| formula | symmetry | case | theory | remark | result |
|---|---|---|---|---|---|
| Al3CuY2 (10-10) surface | P63/mmc | 9.5 Å film | r2SCAN+D3(BJ)-ATM | - | density of states within about 0.2 eV of the Fermi level 0.682 states/eV per atom |
| Br6Fr2W (1 1 1) surface | Fm-3m | 12.3 Å film | BEEF-vdW | - | density of states within about 0.2 eV of the Fermi level 1.658 states/eV per atom |
| CGe3Si2 | I-4m2 | - | DFT (LDA) | - | density of states within about 0.2 eV of the Fermi level 0.048 states/eV per atom; shear modulus (Hill average) 74.00 GPa; Young's modulus (Hill average) 180.3 GPa; elastic constant C11 208.4 GPa; elastic constant C12 40.23 GPa; elastic constant C13 67.50 GPa |
| CMo2N2Ta (11-20) surface | P-6m2 | 8.7 Å film | DFT (PBEsol) | - | density of states within about 0.2 eV of the Fermi level 0.390 states/eV per atom |
| AlCuNiTi (1 1 0) surface | F-43m | 8.3 Å film | DFT (r2SCAN) | - | density of states within about 0.2 eV of the Fermi level 0.613 states/eV per atom |
| CoRhSi2Sr (1 0 0) surface | I-4m2 | 6.0 Å film | DFT (PBEsol) | doubtful | density of states within about 0.2 eV of the Fermi level 0.607 states/eV per atom |
| LaNi2Zn5 | - | (010) film, about 7 Å thick (on the ordered crystal's own axes), with Hg for the outermost Zn | DFT (LDA) | doubtful | density of states within about 0.2 eV of the Fermi level 0.592 states/eV per atom |
| GaRu2Sc4Zn | R-3m | - | SOGGA | - | density of states within about 0.2 eV of the Fermi level 0.579 states/eV per atom |
| Co2CuNi | P3m1 | - | DFT (PBEsol) | - | density of states within about 0.2 eV of the Fermi level 0.777 states/eV per atom; mean Fermi velocity 3.558 10⁵ m/s; spin polarisation near the Fermi level -55.15 %; shear modulus (Hill average) 95.92 GPa; Young's modulus (Hill average) 250.7 GPa; elastic constant C11 369.0 GPa |
| ZrPt7Ge2 | I4/mmm | - | hybrid DFT (HSE06) | - | density of states within about 0.2 eV of the Fermi level 0.193 states/eV per atom |
| S3Zr2 (0 1 0) surface | C2/m | 5.4 Å film | DFT (r2SCAN) | - | density of states within about 0.2 eV of the Fermi level 0.479 states/eV per atom |
| AuTi4Zn (1 1 0) surface | P4/mmm | 6.4 Å film | r2SCAN+SOC | - | density of states within about 0.2 eV of the Fermi level 1.498 states/eV per atom |
| ScZnIn | P63mc | - | hybrid DFT (HSE06) | - | density of states within about 0.2 eV of the Fermi level 0.167 states/eV per atom |
| GaRuScZr | P4mm | - | OFR2 | - | density of states within about 0.2 eV of the Fermi level 0.329 states/eV per atom; mean Fermi velocity 3.318 10⁵ m/s |
| CuIr2Si3Sr2 (0 1 0) surface | Amm2 | 4.2 Å film | DFT (r2SCAN) | - | density of states within about 0.2 eV of the Fermi level 0.356 states/eV per atom |
| TiRu2Ge | - | (110) film, about 8 Å thick, with Si for the outermost Ge | DFT (PBEsol) | - | density of states within about 0.2 eV of the Fermi level 0.544 states/eV per atom |
| BaCu2P2 (1 0 0) surface | P4/nmm | 8.5 Å film | DFT (PBEsol) | - | density of states within about 0.2 eV of the Fermi level 0.434 states/eV per atom |
| B2Mo2Ta (1 0 0) surface | P4/mbm | 6.1 Å film | DFT (r2SCAN) | - | density of states within about 0.2 eV of the Fermi level 0.710 states/eV per atom |
| La6CN2 | P-1 | - | hybrid DFT (HSE06) | - | density of states within about 0.2 eV of the Fermi level 0.691 states/eV per atom |
| Ba5Ga (1 1 0) surface | P4/mmm | 11.7 Å film | DFT (r2SCAN) | - | density of states within about 0.2 eV of the Fermi level 1.524 states/eV per atom |
| AlCu2Pt | F-43m | - | DFT (r2SCAN) | - | density of states within about 0.2 eV of the Fermi level 0.304 states/eV per atom; mean Fermi velocity 10.60 10⁵ m/s |
| Pd3Te2 (0001) surface | R32 | 5.3 Å film | DFT (PBEsol) | - | density of states within about 0.2 eV of the Fermi level 0.819 states/eV per atom |
| CuSr | R-3m | - | optB88-vdW | - | density of states within about 0.2 eV of the Fermi level 0.558 states/eV per atom |
| Al5Ti6W (0 1 0) surface | Cmmm | 6.2 Å film | DFT (r2SCAN) | - | density of states within about 0.2 eV of the Fermi level 1.320 states/eV per atom |
| CaNi4Sn6 | I-42m | (001) surface, 14.0 Å film | DFT (PBEsol) | - | density of states within about 0.2 eV of the Fermi level 0.464 states/eV per atom |
| CoHfSi (1 0 0) surface | I4/mmm | 7.4 Å film | r2SCAN+rVV10 | - | density of states within about 0.2 eV of the Fermi level 0.595 states/eV per atom |
| MoNb2Zn (1 1 0) surface | P4/mmm | 9.2 Å film | r2SCAN+SOC | - | density of states within about 0.2 eV of the Fermi level 0.765 states/eV per atom |
| PtSe6Sn2 | C2/m | - | rVV10 | - | density of states within about 0.2 eV of the Fermi level 0.062 states/eV per atom |
| Ti5Sb3 | I4/mcm | (101) surface, 4.8 Å film | DFT (PBEsol) | - | density of states within about 0.2 eV of the Fermi level 1.195 states/eV per atom |
| CsCl-type AuSc (1 1 0) surface | - | 14.2 Å film | r2SCAN+SOC | - | density of states within about 0.2 eV of the Fermi level 0.777 states/eV per atom |
| Pt2W (0 0 1) surface | Cmcm | 4.5 Å film | HSE03 | - | density of states within about 0.2 eV of the Fermi level 0.671 states/eV per atom |
| CoCuRu | - | (10-10) thin film, about 9 Å thick, with Ni for the outermost Cu | HISS | - | density of states within about 0.2 eV of the Fermi level 0.344 states/eV per atom; spin polarisation near the Fermi level -14.67 %; largest spin moment on one atom 2.351 μB |